First-principles data

LAK on r2SCAN geometries gives an H atom (neighbours Ga at 1.58 Å (which has 3 O), Zn at 2.24 Å (3 O); nearest O at 2.81 and 2.92 Å) at an O vacancy holding one H (charge -1; as H on metal; the missing O was bonded to 1 Ga and 2 Zn; nearest metals Ga at 1.8 Å, Zn at 2.3 Å, Zn at 2.7 Å, In at 3.1 Å and Ga at 3.8 Å) in reduced-density amorphous InGaZnO4 (ρ = 4.75 g cm⁻³) (remark: such values missed their lab check, which had only other elements; a learned potential made the glass; metals trap two of the electrons, and in HSE06 such forms are almost never as stable as charge +1) a quadrupole coupling C_Q of ²H of 0.074 MHz and a field-gradient asymmetry η of 0.07. HSE06 on r2SCAN geometries gives an H atom (neighbours Ga at 1.67 Å (which has 4 O), In at 1.79 Å (5 O); nearest O at 2.35 and 2.44 Å) at interstitial H (charge -1; as H on metal; nearest metals Ga at 1.7 Å, In at 1.8 Å, Zn at 2.7 Å, In at 3.2 Å and In at 3.3 Å) in amorphous 3:1:1 indium-gallium-zinc oxide (remark: such values missed their lab check, which had only other elements; a learned potential made the glass; usually not the lowest form at this charge) a quadrupole coupling C_Q of ²H of 0.106 MHz and a field-gradient asymmetry η of 0.04. DFT-r2SCAN predicts that an H atom (of a hydroxyl; nearest O at 1.012 and 2.56 Å; its O has Ga at 1.88 Å (which has 5 O), Ga at 1.92 Å (5 O)) at interstitial H (charge -1; as a hydroxyl; nearest metals Ga at 2.0 Å, Ga at 2.5 Å, Ga at 2.5 Å, Ga at 3.1 Å and Ga at 3.7 Å) in non-crystalline Ga2O3 (remark: such values missed their lab check, which had only other elements; a learned potential made the glass; metals trap two of the electrons, and in HSE06 such forms are almost never as stable as charge +1) has a quadrupole coupling C_Q of ²H of 0.189 MHz and a field-gradient asymmetry η of 0.08. HSE06 on r2SCAN geometries predicts that an H atom (of a hydroxyl; nearest O at 0.970 and 2.11 Å; its O has Zn at 2.10 Å (which has 5 O), In at 2.23 Å (5 O), Ga at 2.30 Å (4 O)) at interstitial H (charge -1; as a hydroxyl; nearest metals Zn at 2.5 Å, Ga at 2.5 Å, In at 2.7 Å, Ga at 2.8 Å and Ga at 2.8 Å) in amorphous In-Ga-Zn oxide (In:Ga:Zn = 2:2:1) (remark: such values missed their lab check, which had only other elements; a learned potential made the glass; metals trap two of the electrons, and in HSE06 such forms are almost never as stable as charge +1) has a quadrupole coupling C_Q of ²H of 0.287 MHz and a field-gradient asymmetry η of 0.06. DFT-r2SCAN predicts that an H atom (neighbours Zn at 1.76 Å (which has 4 O), In at 1.87 Å (5 O); nearest O at 2.61 and 2.64 Å) at interstitial H (charge -1; as H on metal; nearest metals Zn at 1.8 Å, In at 1.9 Å, Zn at 3.0 Å, Zn at 3.1 Å and In at 3.2 Å) in amorphous 4:2:3 indium-gallium-zinc oxide (remark: such values missed their lab check, which had only other elements; a learned potential made the glass; usually not the lowest form at this charge) has a quadrupole coupling C_Q of ²H of 0.064 MHz and a field-gradient asymmetry η of 0.09. LAK on r2SCAN geometries gives an H atom (neighbours Ga at 1.61 Å (which has 3 O), In at 1.87 Å (4 O); nearest O at 2.70 and 2.80 Å) at an O vacancy holding two H (charge +2; as one H on metal and a hydroxyl; the missing O was bonded to 1 In and 2 Ga; nearest metals In at 1.8 Å, Ga at 1.8 Å, Ga at 2.7 Å, Ga at 2.9 Å and Ga at 3.5 Å) in indium gallium oxide (amorphous, 3 In per 1 Ga) (remark: such values missed their lab check, which had only other elements; a learned potential made the glass) a quadrupole coupling C_Q of ²H of 0.103 MHz and a field-gradient asymmetry η of 0.14. HSE06 on r2SCAN geometries gives an H atom (of a hydroxyl; nearest O at 0.982 and 1.82 Å; its O has Zn at 2.11 Å (which has 4 O), In at 2.28 Å (5 O), In at 2.48 Å (5 O)) at interstitial H (charge +1; as a hydroxyl; nearest metals In at 2.5 Å, Zn at 2.7 Å, In at 2.8 Å, Ga at 2.9 Å and In at 3.1 Å) in amorphous 2:1:2 indium-gallium-zinc oxide (remark: such values missed their lab check, which had only other elements; a learned potential made the glass) a quadrupole coupling C_Q of ²H of 0.247 MHz and a field-gradient asymmetry η of 0.05. LAK on r2SCAN geometries predicts that an H atom (neighbours In at 1.82 Å (which has 5 O), In at 2.12 Å (5 O), Zn at 2.24 Å (4 O); nearest O at 2.36 and 2.51 Å) at interstitial H (charge -1; as H on metal; nearest metals In at 1.8 Å, In at 2.1 Å, Zn at 2.2 Å, Zn at 2.8 Å and Ga at 3.0 Å) in amorphous In-Ga-Zn oxide (In:Ga:Zn = 4:1:1) (remark: such values missed their lab check, which had only other elements; a learned potential made the glass; the structure isn't a minimum in HSE06; usually not the lowest form at this charge) has a quadrupole coupling C_Q of ²H of 0.059 MHz and a field-gradient asymmetry η of 0.28. DFT-r2SCAN predicts that an H atom (neighbours In at 1.87 Å (which has 5 O), In at 1.90 Å (5 O); nearest O at 2.52 and 2.54 Å) at interstitial H (charge -1; as H on metal; nearest metals In at 1.9 Å, In at 1.9 Å, In at 2.8 Å, Zn at 3.0 Å and Zn at 3.2 Å) in amorphous In-Ga-Zn oxide (In:Ga:Zn = 5:1:6) (remark: such values missed their lab check, which had only other elements; a learned potential made the glass; usually not the lowest form at this charge) has a quadrupole coupling C_Q of ²H of 0.074 MHz and a field-gradient asymmetry η of 0.02. HSE06 on r2SCAN geometries predicts that an H atom (of a hydroxyl; nearest O at 0.967 and 2.35 Å; its O has Zn at 2.03 Å (which has 5 O), In at 2.11 Å (6 O), Zn at 2.23 Å (6 O)) at interstitial H (charge +1; as a hydroxyl; nearest metals Zn at 2.4 Å, In at 2.4 Å, Zn at 2.5 Å, Zn at 2.7 Å and Zn at 2.7 Å) in amorphous 1:3:2 indium-gallium-zinc oxide (remark: such values missed their lab check, which had only other elements; a learned potential made the glass) has a quadrupole coupling C_Q of ²H of 0.300 MHz and a field-gradient asymmetry η of 0.04. LAK on r2SCAN geometries gives an H atom (of a hydroxyl; nearest O at 0.985 and 1.72 Å; its O has Zn at 2.04 Å (which has 5 O), In at 2.13 Å (6 O), In at 2.47 Å (4 O)) at interstitial H (charge -1; as a hydroxyl; nearest metals Zn at 2.4 Å, In at 2.5 Å, In at 2.6 Å, In at 2.9 Å and In at 3.1 Å) in amorphous 5:1:3 indium-gallium-zinc oxide (remark: such values missed their lab check, which had only other elements; a learned potential made the glass; it may ionize in a larger cell; metals trap two of the electrons, and in HSE06 such forms are almost never as stable as charge +1; includes a lasting rearrangement of the glass) a quadrupole coupling C_Q of ²H of 0.233 MHz and a field-gradient asymmetry η of 0.07. DFT-r2SCAN predicts that an H atom (of a hydroxyl; nearest O at 0.966 and 2.46 Å; its O has Ga at 1.88 Å (which has 4 O), Ga at 2.04 Å (5 O)) at interstitial H (charge -1; as a hydroxyl; nearest metals Ga at 2.5 Å, Ga at 2.6 Å, Ga at 2.9 Å, Ga at 3.0 Å and Zn at 3.2 Å) in amorphous 1:2:1 indium-gallium-zinc oxide (remark: such values missed their lab check, which had only other elements; a learned potential made the glass; metals trap two of the electrons, and in HSE06 such forms are almost never as stable as charge +1) has a quadrupole coupling C_Q of ²H of 0.295 MHz and a field-gradient asymmetry η of 0.08.